DFT-r2SCAN predicts that HgZnP<sub>2</sub>O<sub>7</sub> (C2) has a field gradient Vzz (Zn) of 1.38 ×10²¹ V/m², a field gradient's asymmetry (Zn) of 0.21, a quadrupole coupling size (Zn) of 4.06 MHz, a highest NQR line (Zn) of 1.21 MHz, a field gradient Vzz (P) of 6.23 ×10²¹ V/m² and a field gradient's asymmetry (P) of 0.30.
DFT-r2SCAN predicts that Ba6La2Al4O15 (P2/c) has a field gradient Vzz (La) of -11.7 ×10²¹ V/m², a field gradient's asymmetry (La) of 0.16, a quadrupole coupling size (La) of 58.1 MHz and a highest NQR line (La) of 12.4 MHz.